Simulation summary

* polar orthorhombic (Pca21) ZrO2 with Y on 12.5% of the cation sites, Ge on 6.25% of the cation sites and compensating vacancies on 3.12% of the O sites, stress-free, one quasi-random Zr26Y4Ge2O62 cell: r2SCAN+rVV10 (remark: not checked against measurements; the polar phase is strongly distorted) cell parameter a 5.256 Å, cell length b 5.102 Å, unit-cell edge c 5.126 Å
* the gas-phase reaction Mo(NEt2)4 → Mo(NEt2)3 + NEt2: a collision-limit estimate on ωB97M(2)//PBE0-D3(BJ) (remark: not checked against measurements) log10 of the upper limit to the high-pressure-limit rate constant (s⁻¹) at 200 °C -11.7, log10 of the upper limit to the high-pressure-limit rate constant (s⁻¹) at 300 °C -5.9, log10 of the upper limit to the high-pressure-limit rate constant (s⁻¹) at 400 °C -1.8
* Ti in place of one Rh atom 0.7 Å below the stepped Rh(211) surface: r2SCAN+rVV10 on rescaled rev-vdW-DF2 geometries (remark: the same calculation in rev-vdW-DF2 missed its lab check on pure metals; the slab may have a lower magnetic state) substitution energy E$_{sub}$ (Ti on the Rh site, elemental solid reference states) -2.62 eV, seg. energy (ref. like site at depth 4.5 Å, negative favors this site) -0.25 eV
* alpha-quartz SiO2 [P3221], C on Si's site next to N on O's site, charge -1, atom: Si with 1 N at 1.63 Å and 3 O at 1.65 to 1.66 Å, 1.6 Å from the defect: PBEsol ΔSCF on r2SCAN geometries (remark: such values missed their lab check; the frozen core may make Si's shifts 10 to 20% too large) Si 2p binding energy shift with respect to the pristine bulk -1.91 eV
* amorphous oxide with a metal composition of In:Ga:Zn = 1:1:4, O atom (neighbours Zn at 1.95 Å (which has 4 O), Zn at 1.97 Å (3 O), Zn at 2.00 Å (4 O), In at 2.30 Å (5 O); 1.88 Å from the defect) at an O vacancy (charge +2; the missing O was bonded to 1 In and 3 Zn; nearest metals In at 2.0 Å, Zn at 2.4 Å, Zn at 2.4 Å, Zn at 2.5 Å and Zn at 3.1 Å): r²SCAN (remark: such values missed their lab check; a learned potential made the glass) ¹⁷O QCC (C_Q) -1.85 MHz, quadrupolar asymmetry parameter η$_Q$ 0.32
* AlAs, Si in an interstitial position (Si$_\text{i}$): r²SCAN (remark: the guest may have taken a host atom's site) QTAIM charge of the Si atom with the defect in the +4 charge state 1.15 e
* GaN [P63mc], ordered alloy with Sc on 1 of 6 Ga sites, wurtzite structure, neutral Ga5ScN6 cell of symmetry P31m, in tension along [0001], other stresses relaxed: RPBE true stress at 1% tensile strain 2.38 GPa, true stress at 2.5% tensile strain 5.94 GPa, true stress at 5% tensile strain 11.7 GPa, true stress at 7.5% tensile strain 16.9 GPa, true stress at 10% tensile strain 21.0 GPa, true stress at 12.5% tensile strain 22.9 GPa
* Ru/Cu(100) (single adatom, 1.5% biaxial tensile strain): r2SCAN+rVV10 (remark: this method missed its lab check on metal adatoms) adsorption energy referenced to the isolated gas-phase atom (negative if bound) -3.909 eV
* amorphous In-Zn oxide (In:Zn = 1:3), hydroxyl's O at interstitial H (charge +1): LAK ΔSCF on r2SCAN geometries (remark: a learned potential made the glass; without the cell's charged background, about 0.2 eV higher per unit of positive charge; some sites include a lasting rearrangement of the glass) O 1s XPS binding-energy shift from the element's mean in the defect-free film (15-site average) 1.56 eV, lowest O 1s core-level shift among 15 sites, relative to the mean O 1s binding energy of the defect-free film 0.91 eV, O 1s core-level binding energy shift relative to the O average in the defect-free film (maximum over 15 sites) 2.25 eV, mean core-level binding-energy shift ΔE$_B$ of O 1s (3 sites bonded to 1 In and 2 Zn, zero at the O average of the defect-free film) 1.75 eV, average O 1s binding energy shift of the 9 O atoms coordinated by 3 Zn, with respect to the O average in the defect-free film 1.65 eV
* InGaZnO$_4$ (amorphous, low density, 5.53 g/cm³), O atom (bonded to 3 In and 1 Zn; 2.65 Å from the defect) at an O vacancy holding one H (charge +1; as H on metal; the missing O was bonded to 3 In and 1 Zn; nearest metals In at 1.8 Å, In at 2.5 Å, In at 2.8 Å, In at 2.9 Å and Zn at 3.0 Å): HSE06 on r2SCAN geometries (remark: such values missed their lab check; a learned potential made the glass; the sign means little, as η is near 1) ¹⁷O QCC (C_Q) -3.24 MHz
* gaseous Zr(SH), name: (sulfanyl)zirconium: CCSD(T)//ωB97X-D3(BJ) (remark: not checked against measurements; a ground state's spin is unsure; the neutral has a lower form) vertical ionisation energy (VIE) 6.41 eV, adiabatic ionisation potential (AIP) 6.31 eV, VEA 1.22 eV, adiabatic EA with rearrangement of the anion 3.01 eV
* amorphous In-Ga-Zn oxide (In:Ga:Zn = 5:1:6), O vacancy holding one H (charge 0; with one electron trapped on metals): r²SCAN (remark: not checked against measurements; a learned potential made the glass; such forms are almost never the stable ones; most sites may ionize in a larger cell; some sites aren't minima in HSE06) standard deviation of the full EPR spectrum due to In, Ga and H hyperfine coupling, averaged over 6 sites 228.3 mT, second-moment width √M$_2$ of the whole EPR spectrum from In, Ga and H hyperfine couplings (lowest of 6 sites) 47.0 mT, highest root-mean-square width of the overall ESR hyperfine envelope from In, Ga and H nuclei among 6 sites 478.1 mT, 1σ dispersion across 6 sites of the root-mean-square width of the complete electron paramagnetic resonance spectrum from In, Ga and H hyperfine couplings 163.6 mT
* the reaction CH3I* → CH3* + I* on Si-terminated C49-TiSi2(021) (axes a < c < b): harmonic transition-state theory on RPBE//rev-vdW-DF2 log₁₀ of the forward rate constant k$_f$ (s⁻¹) at 200 °C 6.6, log₁₀ of the forward rate constant k$_f$ (s⁻¹) at 300 °C 7.7, log₁₀ of the forward rate constant k$_f$ (s⁻¹) at 400 °C 8.5, log10 of the reverse rate constant in s⁻¹ at 300 °C, per site at unit coverages -7.1, log10 of the reaction probability per gas-surface collision at 300 °C -8.8
* reaction HMe-amd* → Me-amd* + H* on Al-terminated RuAl(100), HMe-amd: N,N'-dimethylacetamidine, Me-amd: N,N'-dimethylacetamidinate: rev-vdW-DF2 (remark: not checked against measurements) reaction energy at infinite separation of the adsorbed species -0.67 eV
* second transition state in the aqueous cleavage of the Ge-H bond of Ge(SiH3)2F-H (a cluster model of SiGe) by F⁻, 3 further explicit waters, etchant at 1 mol/L, associative path; at this point: Ge-F forms, Ge-H breaks and 2 H transfers: B3LYP-D4/C-PCM r(Ge–H_leaving) 1.991 Å, imaginary-mode frequency ν$_i$ (magnitude) 959 1/cm
* bulk Si (Fd-3m) containing Bi_Si defects at a site fraction of 0.781% (3.9×10²⁰ cm⁻³), periodic array of neutral dopants, at the undoped r2SCAN lattice, no spin-orbit coupling: TASK on r2SCAN geometries (remark: the same calculation in HSE06 missed its lab check) computed ΔE$_g$ on doping (host-like band edges) -0.047 eV